Computed values

Compound	Space group	Case	Theory	Remark	Result
VHfSe2Te2	#164	-	rVV10	-	cell volume per atom 25.7 Å³/atom
ScHf5	P-62m	-	PBEsol	-	phonon contribution to the basal-plane electrical resistivity at room temperature 34.89 micro-ohm cm; phonon-induced electrical resistivity in the c direction at room temperature 44.47 micro-ohm cm; electron-phonon coupling parameter 0.373; electronic mean free path at room temperature 5.543 nm
In7Pb2	P-31m	-	HSE12s	-	cell volume per atom 27.8 Å³/atom
α-Bi2SeO5	#39	+4.5% biaxial strain in the (001) plane, other dimensions held	M06-HF	-	computed electronic band gap 10.61 eV
Sn2AgNi2Pd	#65	+0.8% biaxial strain in the (100) plane	r2SCAN+SOC	-	electronic density of states near the Fermi level (within about 0.2 eV) 0.497 states/eV per atom; strain energy 1.035 meV per atom; average of the two in-plane principal stresses (tension taken as positive) 1.153 GPa
InLaAgSr	#99	on the lattice of SrMgLaIn	r2SCAN	doubtful	Fermi velocity averaged over the Fermi surface 3.188 10⁵ m/s
Sc2MgO4	#74	-	HSE06	-	softest optical mode frequency at q = 0 (negative if unstable) 170.8 1/cm
AlBN2	#31	-	PBEsol	without LO-TO splitting	highest-frequency Γ mode without LO–TO splitting 993 1/cm
Ir4Sb4TeSe3	#146	-	SOGGA	-	cell volume per atom 20.0 Å³/atom
ZnBeS2	#115	-	mBEEF	-	harmonic mean of the directional hole effective masses 0.490 m0
Mg5S3SeTe	#44	-	PBEsol	-	Debye characteristic temperature from elastic data 267.7 K
Sr9Te2Se	#12	-	r2SCAN	-	formation energy per atom -0.97 eV/atom
Ga4InAs3NSb	#8	-	SCAN+rVV10	doubtful: it includes the strain energy of another functional's geometry	formation energy per atom -0.22 eV/atom
Mo3AsP2	#187	-	PBEsol	-	single-crystal elastic constant C33 470.0 GPa; single-crystal elastic constant C44 176.5 GPa; Drude plasma energy ħω_p averaged over directions 5.349 eV; intraband plasma energy for polarisation parallel to the basal plane 5.101 eV; ħω_p,c 5.813 eV; mean ρ_0 × λ over crystal directions 11.03 10⁻¹⁶ Ω m²
GaIn3N4	#215	-	PBEsol	-	formation energy per atom -0.11 eV/atom
YScIn2N4	P4mm	+2% biaxial strain in the (001) plane	SevenNet-l3i5+D3(BJ) (machine-learned potential)	without LO-TO splitting	highest-frequency Γ mode without LO–TO splitting 620 1/cm
Cd2GeO4	#121	-	AM05	-	formation energy per atom -1.27 eV/atom
Zn2SiGeSe6	R3	-0.75% uniaxial strain along [0001]	r2SCAN+D3(BJ)	-	cell volume per atom 21.7 Å³/atom
SnHgSe2	#123	-	rVV10	-	single-crystal elastic constant C13 30.53 GPa; single-crystal elastic constant C33 98.21 GPa; single-crystal elastic constant C44 14.74 GPa; ν_H 0.326; longitudinal wave speed c_L in a polycrystal 3.276 km/s; polycrystalline transverse sound velocity 1.665 km/s
Mo2WS2Se4	#8	-	PET-MAD-S 1.6+D3(BJ) (machine-learned potential)	-	cell volume per atom 19.7 Å³/atom
TiZnAgCuS4	#82	-	PBEsol	-	bulk modulus 80 GPa
ZnMoTa2	#123	-	r2SCAN+SOC	-	cell volume per atom 16.3 Å³/atom
Ni4CaSiP2	#123	-	PET-OMat-S (machine-learned potential)	-	formation energy per atom -0.69 eV/atom
Sb2GeTe4	#12	-	PBEsol	-	cell volume per atom 31.5 Å³/atom